DFT results

Formula; Symmetry; System; Method; Work function [eV]
WGeSi; I4mm, tetragonal; (110) facet, 6.9 Å thick film; GGA-PBEsol; 4.40